{"compound": "In₃NAs₂", "space_group": "Imm2", "method": "DFT-r2SCAN", "heat of formation [eV atom⁻¹]": -0.19}
{"compound": "Ti₂Sn₃S₂Se₈", "space_group": "P3m1", "method": "rev-vdW-DF2", "heat of formation [eV atom⁻¹]": -0.67}
{"compound": "Hg₃AlSn₄", "space_group": "Cmmm", "method": "MS-PBEl", "remark": "doubtful: it includes the strain energy of another functional's geometry", "heat of formation [eV atom⁻¹]": 0.06}
{"compound": "Mg₄SnSe₅", "space_group": "R3̄m", "method": "DFT-r2SCAN", "heat of formation [eV atom⁻¹]": -1.22}
{"compound": "NiPdSi₂", "space_group": "P4mm", "method": "DFT-PBEsol", "heat of formation [eV atom⁻¹]": -0.53}
{"compound": "Ni₂PdCuIn₂", "space_group": "P6̄m2", "method": "DFT-r2SCAN", "heat of formation [eV atom⁻¹]": -0.07}
{"compound": "Al2PoTe2", "space_group": "Imm2", "method": "optB88-vdW", "heat of formation [eV atom⁻¹]": -0.43}
{"compound": "W2ZrS5Te", "space_group": "P3m1", "method": "DFT-r2SCAN", "remark": "doubtful: it includes the strain energy of another functional's geometry", "heat of formation [eV atom⁻¹]": -0.91}
{"compound": "Ga₂PSb", "space_group": "Pmc2₁", "method": "PET-MAD-S 1.6 (machine-learned potential)", "heat of formation [eV atom⁻¹]": -0.31}
{"compound": "Mo₄GaTe₄Se₄", "space_group": "F4̄3m", "method": "DFT-PBEsol", "heat of formation [eV atom⁻¹]": -0.47}
{"compound": "Nb₂TaVGe₄Sb₄", "space_group": "I4mm", "method": "DFT-r2SCAN", "heat of formation [eV atom⁻¹]": -0.27}
{"compound": "Ta2Nb4FeIr", "space_group": "Pm", "method": "DFT-HSE06", "remark": "doubtful: it includes the strain energy of another functional's geometry", "heat of formation [eV atom⁻¹]": -0.13}
{"compound": "MgAg₅P", "space_group": "P4/mmm", "method": "LAK", "remark": "doubtful: it includes the strain energy of another functional's geometry", "heat of formation [eV atom⁻¹]": 0.11}
{"compound": "FeIn₁₂", "space_group": "Im3̄", "method": "SevenNet-l3i5 (machine-learned potential)", "heat of formation [eV atom⁻¹]": 0.11}
{"compound": "Y₂ZnPtO₆", "space_group": "C2/m", "method": "DFT (LDA)", "remark": "doubtful: it includes the strain energy of another functional's geometry", "heat of formation [eV atom⁻¹]": -2.54}
{"compound": "MnCu₅Al", "space_group": "P4/mmm", "method": "SevenNet-l3i5 (machine-learned potential)", "remark": "not the ground state", "heat of formation [eV atom⁻¹]": 0.07}
{"compound": "Cr₄Zn₂CO", "space_group": "P3̄m1", "method": "DFT (LDA)", "remark": "not the ground state; doubtful: it includes the strain energy of another functional's geometry", "heat of formation [eV atom⁻¹]": -0.32}
{"compound": "ZnTiH6", "space_group": "R-3m", "method": "RPA@r2SCAN", "heat of formation [eV atom⁻¹]": 0.41}
{"compound": "C₃Br₅AuClN", "space_group": "P2₁/m", "method": "optB88-vdW", "remark": "doubtful: it includes the strain energy of another functional's geometry", "heat of formation [eV atom⁻¹]": 0.06}
{"compound": "IrPtNi2Al4", "space_group": "I4mm", "method": "DFT (LDA)", "heat of formation [eV atom⁻¹]": -0.82}
{"compound": "SnPbC₂", "space_group": "P3m1", "method": "DFT (LDA)", "remark": "doubtful: it includes the strain energy of another functional's geometry", "heat of formation [eV atom⁻¹]": 1.23}
{"compound": "Cd3Zn3SeTe5", "space_group": "P2/m", "method": "DFT (LDA)", "heat of formation [eV atom⁻¹]": -0.18}
{"compound": "ScGe₂BiTe₅", "space_group": "P3m1", "method": "optPBE-vdW", "heat of formation [eV atom⁻¹]": -0.44}
{"compound": "MgAs₂", "space_group": "Cmce", "method": "DFT-PBEsol", "heat of formation [eV atom⁻¹]": -0.28}
{"compound": "Ir₂P₅O₁₂", "space_group": "C2/m", "method": "DFT-PBEsol", "heat of formation [eV atom⁻¹]": -1.25}
{"compound": "LiZn₂AlSe₄", "space_group": "I4̄", "method": "rSCAN", "heat of formation [eV atom⁻¹]": -1.05}
{"compound": "Li₂InGaSe₂Te₂", "space_group": "C2", "method": "SevenNet-l3i5 (machine-learned potential)", "heat of formation [eV atom⁻¹]": -0.76}
{"compound": "CaAuAs", "space_group": "P6̄2m", "method": "mBEEF", "heat of formation [eV atom⁻¹]": -0.93}
{"compound": "RuCo3NiAg3", "space_group": "P1", "system": "P1 order with 53% unlike pairs", "method": "DFT-r2SCAN", "remark": "doubtful", "heat of formation [eV atom⁻¹]": 0.32}
{"compound": "Pb4CGe3", "space_group": "P3m1", "method": "MS1", "heat of formation [eV atom⁻¹]": 0.61}
{"compound": "LuOH", "space_group": "R-3m", "method": "DFT-PBEsol", "heat of formation [eV atom⁻¹]": -2.30}
{"compound": "BaSrPCl", "space_group": "R3m", "method": "DFT-r2SCAN", "heat of formation [eV atom⁻¹]": -1.94}